Simulation summary

Formula; Symmetry; Case; Theory; Remark; Volume [A^3/atom]
Co7Sn; No. 225; uniaxial [110] strain of +0.8%; LAK; doubtful; 13
Au2KP; No. 122; -1.5% isotropic strain within the (001) plane; r2SCAN; -; 30
BaO8Se2Sr; No. 164; -; HSE06; -; 19
N; C2221; -; HSE06+D3; doubtful: two programs disagree under rev-vdW-DF2; 21